DFT results

Task: estimate the DFT-LDA result for Pb substituting for Zr in Zr3N2 (space group R-3c) (8.33% Pb).
Answer: density of states N(E) averaged over approximately EF ± 0.4 eV 0.491 states/eV per atom

Task: estimate the HSEsol result for the (100) surface of AcZnAsO (space group P4/nmm) (4.1 Å film).
Answer: ionization energy 4.63 eV

Task: estimate the DFT-LDA result for the (010) face of Ag3Mg2O6Pt (space group C2/m) (13.8 Å thick film) (remark: doubtful: it includes the strain energy of another functional's geometry).
Answer: γ_surf 1.17 J/m2

Q: What does DFT (PBEsol) give for the (010) face of BiCuS2 (space group Fdd2) (9.7 Å thick film) (remark: doubtful: the cells may differ in a second way, such as a distortion that only some of them made, so their differences needn't come from the stated change)?
A: The ionization energy is 4.66 eV.

Task: estimate the r²SCAN+SOC result for GaMo6Si (space group Pm-3).
Answer: density of states N(E) averaged over approximately EF ± 0.4 eV 0.447 states/eV per atom

Task: estimate the r²SCAN+D3(BJ) result for substitutional Zn on the Ga site in cadmium gallium oxide (space group P-42m) (substituted fraction x = 1/8).
Answer: net magnetic moment of the simulation cell (spin only) 1 Bohr magnetons and largest single-site spin moment (m_max) 0.156 Bohr magnetons

Task: estimate the r²SCAN+D3(BJ) result for I6Li2Pd (space group P-31m).
Answer: calculated minimum direct energy gap 0.895 eV

Task: estimate the MACE-MPA-0 (machine-learned potential) result for a neutral Ag vacancy in Ca2Ag (space group I4/mcm) (24-atom cell, Ag-rich).
Answer: formation enthalpy 0.98 eV

Task: estimate the HSE12 result for Cd substituting for Sn in MnCo2Sn (space group Fm-3m) (25% Cd).
Answer: density of states N(E) averaged over approximately EF ± 0.4 eV 0.234 states/eV per atom, spin polarization near the Fermi level -23.44 %, net magnetic moment of the simulation cell (spin only) 31.99 Bohr magnetons and largest single-site spin moment (m_max) 4.295 Bohr magnetons

Q: What does DFT (PBEsol) give for substitutional Pt on the Si site in silicon(IV) oxide (space group P6322) (substituted fraction x = 1/12)?
A: The substitution energy is 11.31 eV.

Q: What does DFT (PBEsol) give for the (0001) face of AsSe3Ti3 (space group P63/m) (5.3 Å thick film)?
A: The density of states N(E) averaged over approximately EF ± 0.2 eV is 0.895 states/eV per atom.

Task: estimate the mBEEF result for W substituting for Ru in FeSi-type RuSi (space group P213) (1 in 16) (remark: doubtful).
Answer: net magnetic moment of the simulation cell (spin only) 0.480 Bohr magnetons and largest single-site spin moment (m_max) 0.135 Bohr magnetons

Q: What does r²SCAN+SOC give for a neutral P vacancy (4-fold site) in Sr2ScPd7P3 (space group I-4m2) (26-atom cell, from the pure elements) (remark: doubtful: it includes the strain energy of another functional's geometry)?
A: The formation enthalpy is 3.03 eV.

Task: estimate the PET-MAD-S 1.6 (machine-learned potential) result for Ca3IrSn3 (space group C2/m).
Answer: bulk modulus 49 GPa

Q: What does r²SCAN+rVV10 give for Fe2NiW (space group I-4m2)?
A: The density of states N(E) averaged over approximately EF ± 0.2 eV is 0.596 states/eV per atom, the average Fermi velocity is 3.657 10⁵ m/s, the spin polarization near the Fermi level is -36.28 % and the largest single-site spin moment (m_max) is 2.564 Bohr magnetons.

Q: What does HSE06 hybrid DFT give for the (001) face of dilithium oxide (space group P42/mnm) (18.4 Å thick film)?
A: The mean nearest-neighbour (NN) spacing is 1.855 Å, the extent of the slab's atomic coordinates along the surface normal is 16.63 Å and the smallest interatomic separation is 1.742 Å.